Calculated properties

We ran r²SCAN on As on Al's site in α-Al2O3 (R-3c) (in its lowest form at each charge) (remark: not checked against measurements) and found that its transition level above valence band (0/-1) is 5.23 eV, its pressure coefficient of the transition level's height above the valence band (0/-1) is 22 meV/GPa and its pressure coefficient of the transition level's depth below the conduction band (0/-1) is 28 meV/GPa.
We ran HISS on the point defect As_Ga in wurtzite gallium nitride (P6_3mc, #186) (spin-polarized, total moment 0 μB at charge state +2 and 1 μB at charge state +1) (remark: one charge is never the lowest (negative U); this method missed its lab check) and found that its transition level above valence band (+2/+1) is 3.52 eV and its transition level below conduction band (+2/+1) is 0.54 eV.
When Pt_i (intralayer) in free-standing monolayer 1T-PtSe2 is calculated with r2SCAN+rVV10 (remark: the same atoms are lower as another defect; such values missed their lab check), the transition level above valence band (+1/0) is 0.25 eV, the transition level below conduction band (+1/0) is 1.32 eV, the transition level relative to the vacuum level (+1/0) is -5.70 eV, the transition level above valence band (0/-1) is 1.37 eV, the transition level below conduction band (0/-1) is 0.20 eV and the transition level relative to the vacuum level (0/-1) is -4.58 eV.
We ran r2SCAN+rVV10 on a vacancy of Pd in free-standing monolayer PdSe2 (pentagonal) (remark: such values missed their lab check) and found that its transition level above valence band (+1/0) is -0.31 eV, its transition level below conduction band (+1/0) is 1.92 eV, its transition level relative to the vacuum level (+1/0) is -5.92 eV, its transition level above valence band (0/-1) is 0.99 eV, its transition level below conduction band (0/-1) is 0.62 eV and its transition level relative to the vacuum level (0/-1) is -4.62 eV.
We ran r2SCAN+rVV10 with HSE06 band edges on the point defect Ce_W in 2H-tungsten disulfide (P6_3/mmc, #194) (remark: less sure for a partly filled d or f shell; not checked against measurements) and found that its transition level above valence band (-1/-2) is 0.81 eV and its transition level below conduction band (-1/-2) is 0.77 eV.
We ran r2SCAN+rVV10 + SOC on Te on S's site in free-standing monolayer 1T-HfS2 (remark: such values missed their lab check) and found that its transition level above valence band (+2/0) is -0.27 eV, its transition level below conduction band (+2/0) is 1.83 eV and its transition level relative to the vacuum level (+2/0) is -6.91 eV.
We ran DD-RSH-CAM on interstitial Ti in hexagonal La2O3 (P-3m1) (remark: a lower state may be missing; less sure for a partly filled d or f shell; r2SCAN misplaces the host's 4f levels; the host's gap may be too wide; this method missed its lab check) and found that its transition level above valence band (+4/+2) is 3.76 eV, its transition level below conduction band (+4/+2) is 2.52 eV, its transition level above valence band (+2/+1) is 4.91 eV and its transition level below conduction band (+2/+1) is 1.38 eV.
When Ta on W's site beside O on Se's site in free-standing monolayer 2H-WSe2 is calculated with r2SCAN+rVV10 (remark: such values missed their lab check), the transition level above valence band (0/-1) is 0.49 eV, the transition level below conduction band (0/-1) is 1.21 eV and the transition level relative to the vacuum level (0/-1) is -4.85 eV.